Simulation summary

formula; case; theory; remark; Rice-Wang change in cleavage work per impurity atom (negative when embrittling), impurity left on the SiC side of the cleaved interface [eV]
P_Si at the coincidence interface of tetragonal WSi₂(110) with 3C-SiC(111) terminated by Si; 1 solute per 0.71 nm², 4:9 surface unit cell match, twist angle 0.2°, SiC strain -1.7% and -2.5%; RPBE; "the same calculation in r2SCAN missed its lab check; an idealized interface, with no sites tried inside the SiC; includes a transfer of charge that parted faces wouldn't have"; -0.71